Calculated properties

Q: What does PBEsol ΔSCF on r²SCAN+rVV10 geometries give for a Si atom (in Cl5Si2; bonded to 3 Cl and Si) of reacted Si2Cl6 (split into Cl5FSi2 (with F from the slab, on Hf) and Cl (on Hf)) on amorphous HfO2 with 6.7 F per nm² (coverage 0.84 per nm²) (remark: not checked against measurements; one small patch, and a learned potential made the glass; the surface is metastable, as it has a lower form; other products may be lower)?
A: The core-level Si 2p3/2 binding-energy shift (relative to Si bonded to 3 Cl and Si in gaseous Si2Cl6) is -0.16 eV.